Relaxed structures from a DFT study of these cases:
- C on O's site with added H near the interface of amorphous Al2O3 on amorphous InGaZn4O7
- C on O's site near the interface of amorphous Al2O3 on amorphous InGaZn4O7

They can include metastable forms and reference structures, such as a clean host or a free molecule. Learned potentials proposed many of the starting structures, and made any amorphous part.

A periodic cell (Al52CGa11HIn11O154Zn44, charge +1), relaxed in HSE06:
274
Lattice="11 0 0 0 11 0 0 0 25.5228" pbc="T T T"
Al 3.614 1.327 0.036
Zn 3.57 4.379 0
O 5.498 3.847 0.111
Zn 0.546 1.303 0.156
O 8.594 7.798 0.186
Al 10.695 4.576 0.303
Zn 2.305 6.941 0.301
Zn 10.548 7.892 0.421
Zn 5.11 8.642 0.376
Ga 6.649 0.493 0.461
In 7.599 5.865 0.631
O 7.022 9.732 0.601
O 3.21 8.812 0.749
Zn 8.649 2.27 1.385
O 3.03 5.603 1.407
O 6.023 7.225 1.429
O 3.987 1.822 1.695
O 10.45 1.496 1.821
O 7.773 3.935 2.008
O 6.851 1.393 2.057
O 10.874 4.453 2.09
O 0.873 7.593 2.108
In 5.7 3.183 2.154
In 7.774 8.457 2.161
Zn 4.5 6.49 2.37
Zn 1.381 5.687 2.522
O 8.595 6.546 2.482
Zn 2.413 8.862 2.584
Zn 10.807 10.855 2.821
Ga 3.123 0.919 3.079
Zn 0.397 2.757 3.098
O 9.561 9.335 3.094
O 1.755 10.635 3.077
O 4.894 4.783 3.266
In 8.988 4.783 3.525
Zn 10.573 7.696 3.6
O 3.86 7.902 3.607
O 7.025 9.676 3.671
Zn 6.365 0.649 3.764
O 2.206 2.411 3.765
O 4.49 10.917 3.804
O 2.012 5.441 4.395
Zn 5.295 9.042 4.398
O 5.292 2.411 4.512
O 10.291 3.371 4.648
Ga 8.68 10.236 4.597
In 3.46 3.81 4.654
Zn 5.823 5.652 4.72
O 10.413 0.18 4.791
O 9.96 6.223 4.881
O 0.986 8.383 4.89
Zn 2.646 7.272 5.024
O 7.771 0.816 5.22
O 7.582 4.791 5.168
Zn 1.206 10.361 5.231
O 6.49 7.24 5.426
Zn 4.554 0.682 5.664
In 0.419 4.885 5.685
Zn 9.606 1.746 5.754
Ga 8.273 6.513 6.046
O 2.696 0.38 6.109
In 6.459 3.208 6.146
O 4.705 4.627 6.098
O 8.399 9.473 6.258
O 5.254 9.783 6.278
O 1.801 3.596 6.634
O 3.396 7.717 6.746
In 10.968 8.096 6.729
C 8.82 8.262 6.838
Zn 5.395 7.899 6.916
Zn 6.881 10.762 6.938
Zn 1.612 1.647 6.971
O 8.528 2.88 7.126
O 5.654 1.514 7.205
H 8.636 3.869 7.17
Zn 3.187 9.676 7.298
O 0.787 6.217 7.356
O 1.169 9.62 7.382
O 10.797 1.352 7.517
O 8.853 5.482 7.642
Zn 4.729 5.064 7.994
Zn 2.528 6.856 8.211
O 6.376 4.077 8.259
Ga 1.939 3.872 8.474
O 5.596 6.794 8.486
Zn 4.23 1.207 8.584
Zn 9.951 2.622 8.649
Zn 0.244 10.754 8.615
Zn 7.304 5.728 8.806
Zn 10.387 5.808 8.763
O 7.241 10.465 8.847
O 2.556 2.177 8.889
Zn 6.823 2.315 8.856
In 8.379 8.664 8.912
O 4 10.322 8.95
O 3.122 5.106 9.106
O 0.253 4.005 9.285
O 9.734 10.054 9.703
O 2.426 7.748 9.858
O 8.521 2.165 9.953
O 5.545 1.472 10.05
O 7.62 7.161 10.219
Zn 5.741 10.387 10.229
O 1.305 10.99 10.242
O 10.527 6.894 10.33
Zn 5.566 7.346 10.35
Ga 8.532 0.281 10.521
In 2.921 9.634 10.665
In 2.18 1.715 11.007
Ga 1.154 7.264 11.058
Zn 0.332 4.429 11.311
Zn 3.487 5.124 11.253
O 4.834 8.877 11.253
Ga 8.292 3.344 11.419
O 6.551 3.829 11.426
Zn 10.851 10.065 11.4
Ga 5.301 2.451 11.538
O 7.188 10.624 11.523
O 3.641 3.216 11.572
O 9.438 4.738 11.628
Zn 8.963 7.072 11.648
O 9.834 0.616 11.839
O 3.499 0.324 11.878
O 4.998 6.175 11.882
O 1.701 5.734 12.017
O 1.212 8.829 12.003
O 0.732 2.713 12.119
O 9.413 8.734 12.61
Zn 6.451 5.298 12.803
Zn 4.762 7.861 12.981
Ga 10.217 1.922 13.067
O 8.415 2.482 13.056
Zn 7.788 9.692 13.055
O 5.55 1.638 13.266
Al 4.054 0.506 13.51
O 8.045 6.266 13.503
Zn 9.672 5.245 13.648
Zn 0.036 8.587 13.64
O 3.008 7.506 13.841
Al 1.97 6.057 13.992
Zn 1.538 2.705 14.133
O 0.166 6.656 14.11
O 6.386 8.341 14.097
Zn 4.277 3.22 14.186
O 2.728 4.431 14.216
O 0.209 1.151 14.321
Ga 7.033 2.371 14.259
O 10.518 3.711 14.34
O 3.116 1.631 14.368
O 6.2 4.082 14.361
O 4.225 9.943 14.378
O 7.216 10.672 14.657
O 1.243 9.578 14.845
Al 7.617 7.304 14.928
Al 2.857 8.856 14.957
Al 5.81 9.752 15.271
Al 0.376 10.974 15.54
O 9.126 7.8 15.786
O 7.773 1.876 15.865
O 1.707 6 15.886
Al 8.126 0.173 16.049
O 4.316 5.702 16.003
Al 0.072 6.745 15.958
O 9.714 10.415 15.973
Al 10.732 3.796 16.075
Al 2.875 4.514 16.121
Al 5.878 4.785 16.076
O 4.637 3.241 16.188
O 1.464 3.273 16.227
O 6.831 6.379 16.182
O 10.053 5.417 16.527
O 5.333 0.15 16.577
O 3.183 8.349 16.599
O 6.399 8.893 16.706
O 0.909 0.564 17.017
O 7.365 4.168 17.012
Al 9.743 8.953 16.973
Al 4.858 1.776 17.146
O 0.329 8.164 17.058
O 9.84 2.903 17.233
Al 3.561 6.505 17.44
Al 1.629 2.012 17.494
Al 8.554 5.348 17.54
Al 7.957 2.562 17.573
Al 6.444 7.447 17.787
Al 1.908 8.611 17.834
O 7.733 10.971 17.773
O 3.285 1.532 17.937
O 3.023 4.758 17.896
Al 6.076 10.227 17.996
O 6.179 2.325 18.25
O 5.072 6.506 18.428
O 7.811 6.602 18.546
O 2.453 7.187 18.644
O 9.49 9.411 18.668
O 2.195 10.023 18.809
O 1.103 2.943 18.894
O 8.817 1.885 19.082
Al 10.218 3.069 19.086
O 9.176 4.565 19.092
O 5.957 8.792 19.071
Al 8.941 0.123 19.249
Al 3.313 0.32 19.229
O 5.073 0.113 19.327
Al 2.503 4.181 19.449
Al 5.738 3.109 19.743
O 3.939 3.133 20.082
O 6.472 4.695 20.071
O 1.155 5.276 20.075
Al 8.197 5.617 20.15
Al 5.213 5.934 20.098
O 0.736 8.39 20.137
Al 10.009 8.491 20.064
O 10.67 0.229 20.256
Al 2.045 6.944 20.341
Al 1.178 10.126 20.41
O 9.333 6.988 20.467
O 3.587 5.593 20.639
Al 5.041 8.644 20.578
O 7.745 10.805 20.559
O 2.439 0.404 20.77
Al 6.093 0.351 20.862
O 10.558 3.011 20.924
O 3.313 8.337 20.978
O 5.872 2.068 21.156
O 5.864 7.166 21.202
Al 0.598 4.333 21.419
O 9.515 9.176 21.641
Al 10.747 1.41 21.654
O 5.299 9.986 21.662
Al 4.206 2.645 21.837
O 2.219 3.728 22.045
O 8.381 5.542 22.022
O 1.846 6.624 22.136
Al 9.026 7.291 22.19
Al 8.405 10.482 22.221
O 0.95 10.057 22.347
O 9.235 1.125 22.504
Al 3.298 5.338 22.503
Al 2.347 0.305 22.562
Al 2.981 8.069 22.74
O 3.94 1.15 22.761
O 4.717 4.086 22.803
O 1.062 1.599 22.924
O 6.838 0.324 22.989
O 10.809 4.792 22.951
O 7.644 7.922 23.033
Al 5.98 7.226 23.096
O 4.216 6.833 23.169
Al 8.974 4.573 23.325
O 10.44 7.481 23.266
O 7.57 3.378 23.387
Al 10.618 9.299 23.361
Al 5.067 10.566 23.377
Al 7.905 1.658 23.527
O 3.258 9.842 23.478
Al 0.822 6.348 23.638
Al 1.64 3.243 23.764
O 8.972 9.952 23.883
Al 6.054 4.214 23.972
O 2.286 5.08 24.076
O 5.771 8.879 24.095
O 6.53 5.877 24.223
O 1.931 7.866 24.198
Al 7.718 8.899 24.564
O 2.99 2.713 24.775
Al 2.123 9.561 24.991
O 5.046 0.404 25.067
O 0.376 3.139 25.079
O 9.089 4.76 25.097
O 0.303 9.534 25.073
O 8.031 1.459 25.249
O 0.374 6.141 25.417
O 2.178 0.296 25.519

A periodic cell (Al52CGa11HIn11O154Zn44, charge +1), relaxed in HSE06:
274
Lattice="11 0 0 0 11 0 0 0 25.5228" pbc="T T T"
Al 3.615 1.316 0.016
Zn 3.586 4.332 0.048
Zn 0.55 1.313 0.138
O 5.515 3.841 0.134
Zn 2.398 6.851 0.149
O 8.599 7.786 0.193
Al 10.688 4.584 0.307
Zn 5.1 8.657 0.351
Ga 6.651 0.484 0.454
Zn 10.56 7.886 0.454
In 7.574 5.855 0.637
O 7.022 9.723 0.578
O 3.194 8.785 0.715
Zn 8.635 2.259 1.375
O 3.012 5.604 1.398
O 5.991 7.24 1.402
O 3.969 1.822 1.674
O 10.447 1.509 1.8
O 7.786 3.916 2.017
O 6.858 1.359 2.051
O 10.864 4.458 2.098
In 7.744 8.447 2.148
In 5.728 3.18 2.208
O 0.814 7.61 2.155
Zn 4.47 6.531 2.358
Zn 1.364 5.721 2.5
O 8.499 6.523 2.503
Zn 2.377 8.851 2.523
Zn 10.718 10.854 2.762
Ga 3.092 0.936 3.04
O 1.708 10.647 3.01
Zn 0.363 2.753 3.124
O 9.528 9.318 3.092
O 4.865 4.843 3.238
In 8.987 4.775 3.526
O 3.806 7.933 3.593
O 6.978 9.677 3.639
Zn 10.567 7.718 3.66
Zn 6.302 0.683 3.785
O 2.193 2.406 3.785
O 4.421 10.969 3.858
O 5.432 2.526 4.349
O 2 5.446 4.388
Zn 5.292 8.998 4.389
In 3.482 3.819 4.609
Ga 8.629 10.207 4.589
O 10.254 3.356 4.676
Zn 5.808 5.625 4.716
O 10.346 0.198 4.757
O 9.951 6.228 4.872
Zn 2.62 7.286 5.027
O 0.96 8.435 4.969
Zn 1.164 10.4 5.026
O 7.702 0.75 5.239
O 7.595 4.833 5.207
O 6.435 7.256 5.381
Zn 4.408 0.512 5.736
In 0.42 4.861 5.674
Zn 9.503 1.698 5.843
Ga 8.207 6.552 5.956
In 6.494 3.167 6.147
O 4.712 4.582 6.086
O 2.526 0.201 6.159
O 8.373 9.399 6.237
O 5.21 9.717 6.253
O 1.772 3.546 6.638
O 3.355 7.663 6.763
In 10.955 8.096 6.798
Zn 5.351 7.879 6.93
C 8.809 8.21 6.864
Zn 6.824 10.739 6.883
Zn 1.591 1.61 6.99
O 5.477 1.505 7.064
O 8.396 2.691 7.24
O 0.739 6.167 7.364
Zn 3.079 9.598 7.384
O 10.793 1.26 7.543
H 8.663 4.435 7.475
O 8.823 5.384 7.728
O 1.185 9.295 7.862
Zn 4.695 5.03 7.978
O 6.346 4.069 8.297
Zn 2.464 6.874 8.261
Ga 1.923 3.832 8.474
O 5.551 6.78 8.493
Zn 4.263 1.23 8.593
Zn 9.914 2.577 8.604
Zn 0.233 10.722 8.693
Zn 6.997 2.29 8.771
Zn 10.447 5.742 8.825
O 7.097 10.367 8.75
O 2.548 2.143 8.898
Zn 7.202 5.701 8.92
In 8.33 8.709 8.927
O 3.964 10.343 8.958
O 3.091 5.078 9.091
O 0.24 3.948 9.305
O 9.654 10.118 9.769
O 5.655 1.519 9.974
O 2.59 7.628 9.989
O 8.618 2.167 10.076
O 7.611 7.149 10.217
Zn 5.743 10.403 10.206
O 10.573 6.937 10.291
Zn 5.5 7.371 10.34
O 1.279 10.994 10.331
Ga 8.596 0.351 10.723
In 2.915 9.623 10.666
In 2.208 1.715 11.023
Ga 1.191 7.238 11.085
Zn 3.486 5.145 11.218
O 4.85 8.91 11.27
Ga 8.334 3.423 11.448
O 6.592 3.887 11.417
Zn 0.357 4.396 11.352
Zn 10.85 10.024 11.437
Ga 5.357 2.487 11.467
O 3.684 3.227 11.545
O 7.181 10.616 11.525
O 9.478 4.823 11.641
Zn 8.989 7.038 11.615
O 3.568 0.335 11.828
O 4.99 6.186 11.885
O 1.225 8.803 12.021
O 9.835 0.513 12.084
O 0.738 2.684 12.143
O 1.7 5.705 12.053
O 9.413 8.676 12.616
Zn 6.446 5.33 12.813
Zn 4.763 7.875 12.979
O 8.45 2.535 13.066
Zn 7.79 9.655 13.055
O 5.602 1.659 13.208
Ga 10.241 1.95 13.153
Al 4.119 0.514 13.461
O 8.039 6.257 13.536
Zn 9.689 5.296 13.696
Zn 0.033 8.573 13.664
O 3.02 7.512 13.857
Al 2.004 6.052 14.026
Zn 4.307 3.233 14.136
O 6.386 8.339 14.101
Ga 7.05 2.384 14.244
Zn 1.588 2.704 14.156
O 2.747 4.423 14.236
O 0.206 6.659 14.168
O 3.17 1.633 14.315
O 10.534 3.745 14.347
O 0.236 1.232 14.437
O 6.201 4.085 14.361
O 4.24 9.957 14.355
O 7.221 10.666 14.65
O 1.247 9.603 14.834
Al 7.612 7.309 14.943
Al 2.864 8.883 14.947
Al 5.811 9.755 15.27
Al 0.387 10.978 15.573
O 9.104 7.81 15.804
O 7.783 1.877 15.85
O 1.769 5.994 15.935
Al 8.132 0.172 16.038
O 4.337 5.696 16.011
Al 0.138 6.726 16.007
O 9.721 10.418 15.971
Al 10.753 3.787 16.083
Al 2.935 4.464 16.143
Al 5.893 4.788 16.074
O 4.613 3.239 16.177
O 1.484 3.26 16.246
O 6.835 6.38 16.199
O 10.082 5.418 16.549
O 5.335 0.155 16.572
O 3.187 8.377 16.591
O 6.389 8.895 16.707
O 7.381 4.165 16.998
Al 9.744 8.954 16.971
O 0.919 0.531 17.068
Al 4.853 1.777 17.139
O 0.34 8.178 17.058
O 9.852 2.893 17.233
Al 3.54 6.496 17.425
Al 1.624 1.999 17.517
Al 8.557 5.358 17.536
Al 7.964 2.558 17.564
Al 6.437 7.451 17.791
Al 1.923 8.63 17.832
O 7.738 10.977 17.764
O 3.288 1.531 17.944
O 3.054 4.739 17.917
Al 6.081 10.233 17.994
O 6.176 2.334 18.235
O 5.052 6.53 18.432
O 7.8 6.598 18.552
O 2.434 7.184 18.629
O 9.494 9.413 18.666
O 2.218 10.018 18.831
O 1.102 2.938 18.91
O 8.815 1.887 19.081
Al 10.216 3.07 19.09
O 9.171 4.564 19.088
O 5.97 8.801 19.075
Al 8.946 0.124 19.244
Al 3.324 0.327 19.244
O 5.084 0.124 19.326
Al 2.507 4.176 19.466
Al 5.736 3.104 19.736
O 3.937 3.116 20.1
O 6.461 4.693 20.062
O 1.147 5.276 20.064
Al 8.19 5.614 20.145
Al 5.202 5.932 20.09
O 0.734 8.394 20.143
Al 10.008 8.489 20.061
O 10.673 0.234 20.257
Al 2.034 6.941 20.329
Al 1.179 10.13 20.414
O 9.337 6.982 20.461
O 3.58 5.582 20.638
Al 5.041 8.64 20.569
O 7.752 10.804 20.553
O 2.438 0.409 20.78
Al 6.103 0.347 20.865
O 10.549 3.018 20.93
O 3.312 8.327 20.964
O 5.889 2.069 21.153
O 5.854 7.16 21.202
Al 0.584 4.348 21.418
O 9.507 9.171 21.635
Al 10.748 1.415 21.655
O 5.292 9.984 21.651
Al 4.237 2.633 21.845
O 8.369 5.542 22.016
O 2.197 3.753 22.056
O 1.834 6.615 22.127
Al 9.016 7.292 22.18
Al 8.408 10.483 22.215
O 0.942 10.064 22.355
O 9.235 1.125 22.502
Al 3.289 5.335 22.504
Al 2.345 0.31 22.569
Al 2.97 8.072 22.719
O 3.946 1.147 22.767
O 4.712 4.081 22.813
O 1.062 1.606 22.929
O 6.835 0.324 22.971
O 10.794 4.807 22.952
O 7.639 7.911 23.034
Al 5.971 7.224 23.092
O 4.202 6.837 23.172
Al 8.959 4.582 23.327
O 10.422 7.483 23.261
O 7.562 3.38 23.389
Al 10.612 9.296 23.368
Al 5.066 10.555 23.368
Al 7.899 1.659 23.517
O 3.255 9.838 23.466
Al 0.791 6.352 23.623
Al 1.64 3.254 23.765
O 8.967 9.949 23.878
Al 6.047 4.21 23.985
O 2.298 5.099 24.096
O 5.765 8.878 24.075
O 6.516 5.875 24.224
O 1.902 7.88 24.163
Al 7.725 8.885 24.562
O 2.993 2.71 24.764
Al 2.107 9.553 24.976
O 5.045 0.387 25.061
O 0.381 3.154 25.08
O 9.081 4.765 25.1
O 0.29 9.532 25.083
O 8.029 1.451 25.235
O 0.378 6.146 25.417
O 2.175 0.291 25.493

A periodic cell (Al52CGa11HIn11O154Zn44, net moment 1 μB), relaxed in HSE06:
274
Lattice="11 0 0 0 11 0 0 0 25.5228" pbc="T T T"
Al 3.616 1.336 0.007
Zn 0.555 1.345 0.121
Zn 3.561 4.399 0.054
O 8.556 7.726 0.138
O 5.527 3.927 0.166
Al 10.672 4.588 0.334
Zn 5.066 8.606 0.328
Zn 2.199 6.976 0.404
Ga 6.637 0.459 0.464
Zn 10.496 7.914 0.472
O 6.992 9.694 0.529
In 7.507 5.773 0.647
O 3.188 8.844 0.759
Zn 8.621 2.228 1.385
O 2.973 5.599 1.443
O 5.94 7.186 1.366
O 3.965 1.841 1.666
O 10.457 1.533 1.765
O 7.774 3.876 2.036
O 6.85 1.32 2.059
O 10.857 4.455 2.119
O 0.887 7.588 2.138
In 7.731 8.394 2.063
In 5.72 3.164 2.263
Zn 4.456 6.488 2.399
O 8.432 6.472 2.495
Zn 1.351 5.679 2.626
Zn 2.427 8.878 2.611
Zn 10.755 10.846 2.661
O 9.572 9.319 2.785
Ga 3.094 0.959 3.043
O 1.718 10.668 3.002
Zn 0.357 2.732 3.143
O 4.863 4.837 3.337
In 8.981 4.745 3.548
O 6.984 9.594 3.548
Zn 10.555 7.78 3.646
O 3.817 7.894 3.645
Zn 6.31 0.606 3.802
O 2.209 2.424 3.809
O 4.406 10.966 3.833
O 5.539 2.487 4.341
Zn 5.351 8.916 4.399
Ga 8.679 10.039 4.449
O 1.963 5.431 4.487
O 10.332 0.138 4.655
O 10.214 3.266 4.66
In 3.432 3.853 4.717
Zn 5.841 5.631 4.815
O 9.999 6.204 4.818
O 0.959 8.408 4.956
Zn 1.098 10.364 5.046
Zn 2.596 7.283 5.102
O 7.753 0.475 5.229
O 7.65 4.864 5.262
O 6.435 7.305 5.453
O 9.056 8.58 5.469
Zn 4.325 0.418 5.729
Zn 9.472 1.577 5.791
In 0.325 4.792 5.795
Ga 8.252 6.832 5.756
In 6.492 3.152 6.137
O 2.45 0.181 6.185
O 4.753 4.556 6.152
O 5.345 9.79 6.155
O 1.871 3.569 6.658
In 10.756 8.012 6.702
O 3.364 7.805 6.802
H 8.931 4.473 6.913
Zn 6.794 10.979 6.911
O 5.333 1.524 7.024
Zn 1.582 1.66 6.971
Zn 5.36 8.128 7.085
O 8.092 2.205 7.205
O 0.859 6.245 7.344
O 9.782 4.426 7.373
O 10.76 1.373 7.49
Zn 2.786 9.601 7.464
C 8.881 7.053 7.667
O 0.846 9.394 7.701
Zn 4.848 5.089 8.029
Zn 2.53 6.847 8.243
O 6.605 4.268 8.268
Zn 9.812 2.75 8.433
Ga 2.001 3.871 8.508
O 5.553 6.878 8.517
O 6.943 9.968 8.542
Zn 4.224 1.202 8.578
Zn 7.382 6.023 8.624
Zn 0.137 10.855 8.668
Zn 6.983 2.456 8.84
Zn 10.488 5.808 8.752
O 2.551 2.151 8.926
O 3.888 10.322 8.923
O 3.222 5.09 9.112
In 8.418 8.662 9.087
O 0.399 4.057 9.418
O 9.585 10.242 9.761
O 5.676 1.513 9.932
O 2.518 7.699 9.937
O 8.666 2.27 10.075
Zn 5.78 10.335 10.111
O 1.243 0.002 10.293
O 10.551 6.937 10.329
O 7.552 7.217 10.396
Zn 5.548 7.361 10.398
In 2.908 9.648 10.688
Ga 8.639 0.497 10.797
In 2.153 1.74 11.011
Ga 1.179 7.258 11.079
Zn 3.499 5.136 11.221
O 4.842 8.941 11.274
O 6.567 3.865 11.441
Zn 0.383 4.439 11.358
Zn 10.838 10.041 11.424
O 7.202 10.65 11.443
Ga 5.349 2.447 11.459
Ga 8.334 3.498 11.457
O 3.689 3.216 11.57
O 9.497 4.857 11.72
Zn 8.987 7.02 11.676
O 3.516 0.367 11.842
O 4.964 6.197 11.932
O 1.22 8.827 12.027
O 9.88 0.555 12.13
O 1.732 5.754 12.081
O 0.755 2.724 12.202
O 9.419 8.718 12.618
Zn 6.439 5.341 12.814
O 8.432 2.532 13.046
Zn 4.748 7.901 12.984
Zn 7.764 9.674 13.011
O 5.598 1.637 13.203
Ga 10.243 2.018 13.201
Al 4.101 0.529 13.466
O 8.022 6.268 13.573
Zn 9.686 5.326 13.738
Zn 0.036 8.598 13.669
O 3.019 7.54 13.881
Al 2.014 6.073 14.025
Zn 4.304 3.256 14.118
O 6.383 8.37 14.092
Ga 7.042 2.385 14.234
Zn 1.606 2.703 14.166
O 0.209 6.68 14.193
O 2.737 4.434 14.251
O 3.189 1.645 14.361
O 10.489 3.75 14.378
O 6.189 4.084 14.363
O 4.233 9.975 14.362
O 0.233 1.264 14.477
O 7.223 10.688 14.632
O 1.245 9.628 14.85
Al 7.59 7.334 14.957
Al 2.86 8.908 14.968
Al 5.812 9.78 15.263
Al 0.381 10.996 15.594
O 7.78 1.89 15.847
O 9.077 7.825 15.824
Al 8.127 0.184 16.032
O 4.327 5.704 16.016
O 1.785 6.013 15.956
Al 0.156 6.734 16.029
O 9.716 10.428 15.975
Al 10.748 3.791 16.103
Al 5.884 4.799 16.076
O 4.603 3.256 16.183
Al 2.938 4.463 16.154
O 6.801 6.4 16.199
O 1.477 3.27 16.259
O 5.336 0.173 16.568
O 10.092 5.432 16.57
O 3.177 8.399 16.61
O 6.387 8.913 16.699
O 7.383 4.183 16.993
Al 9.734 8.965 16.976
O 0.903 0.543 17.096
Al 4.842 1.79 17.136
O 0.333 8.194 17.068
O 9.842 2.903 17.25
Al 3.515 6.503 17.423
Al 1.616 2.011 17.535
Al 8.56 5.368 17.549
Al 7.955 2.57 17.565
Al 6.418 7.462 17.785
O 7.734 10.992 17.76
O 3.281 1.538 17.947
O 3.044 4.742 17.931
Al 1.915 8.645 17.854
Al 6.075 10.25 17.993
O 6.169 2.35 18.228
O 5.033 6.541 18.427
O 7.784 6.607 18.551
O 2.419 7.19 18.638
O 9.487 9.427 18.67
O 2.223 10.033 18.848
O 1.091 2.952 18.925
O 8.797 1.9 19.091
Al 10.203 3.079 19.107
O 9.161 4.575 19.099
O 5.947 8.813 19.063
Al 8.941 0.137 19.249
O 5.086 0.144 19.329
Al 3.325 0.345 19.26
Al 2.501 4.194 19.491
Al 5.728 3.104 19.739
O 3.932 3.11 20.101
O 6.448 4.697 20.057
O 1.127 5.294 20.077
Al 5.184 5.931 20.078
O 0.73 8.412 20.138
Al 10.004 8.502 20.063
Al 8.174 5.628 20.151
O 10.669 0.252 20.26
Al 2.023 6.955 20.344
Al 1.174 10.146 20.427
O 9.327 6.996 20.455
O 3.563 5.575 20.63
Al 5.024 8.641 20.563
O 7.749 10.8 20.552
O 2.432 0.425 20.793
Al 6.105 0.348 20.881
O 10.533 3.027 20.941
O 3.302 8.323 20.978
O 5.886 2.072 21.156
O 5.848 7.16 21.175
Al 0.564 4.361 21.431
O 9.52 9.183 21.635
O 5.274 9.986 21.642
Al 10.74 1.425 21.669
Al 4.229 2.629 21.847
O 2.186 3.756 22.04
O 8.375 5.544 22.012
O 1.829 6.631 22.14
Al 9.029 7.291 22.181
Al 8.405 10.475 22.218
O 0.932 10.079 22.361
O 9.226 1.122 22.509
Al 3.276 5.33 22.508
Al 2.333 0.318 22.589
O 3.94 1.145 22.77
O 4.7 4.075 22.81
Al 2.975 8.053 22.75
O 1.055 1.621 22.938
O 6.825 0.316 22.954
O 10.777 4.816 22.961
O 7.628 7.934 22.981
O 4.211 6.812 23.147
Al 5.971 7.213 23.062
Al 8.943 4.586 23.342
O 10.438 7.488 23.257
O 7.544 3.376 23.386
Al 10.61 9.298 23.373
Al 5.052 10.543 23.369
Al 7.883 1.655 23.519
O 3.245 9.829 23.466
Al 0.815 6.356 23.663
Al 1.647 3.28 23.772
O 8.959 9.937 23.881
Al 6.031 4.215 23.985
O 5.738 8.854 24.049
O 2.269 5.09 24.084
O 6.542 5.87 24.171
O 1.939 7.852 24.222
Al 7.703 8.864 24.536
O 3.02 2.745 24.76
O 5.038 0.395 25.05
Al 2.11 9.558 24.988
O 0.393 3.182 25.084
O 9.062 4.731 25.117
O 0.291 9.521 25.083
O 8.003 1.439 25.233
O 2.169 0.318 25.439
O 0.327 6.16 25.43
